- Rb4Sr4AsPBi2 (No. 107), at the lattice parameters of Cs4Sr4AsPBi2: evGW0@r2SCAN computed band gap 1.6 eV
- marcasite-type OsAs2: M06 computed band gap 2.0 eV; vs measured: optical gap 0.9 eV (300 K, direct)
- D022 VNi3: r²SCAN density of states within about 0.2 eV of the Fermi level 0.616 states/eV per atom, mean Fermi velocity 2.907 10⁵ m/s, Drude plasma energy (mean over directions) 3.898 eV, Drude plasma energy (in the basal plane) 3.884 eV, Drude plasma energy (along c) 3.925 eV, resistivity times mean free path, ρλ (mean over directions) 12.16 10⁻¹⁶ Ω m²
- Zr2Mo2CN (P2/m): GGA-PBEsol phonon-limited resistivity at 300 K 27 μΩ cm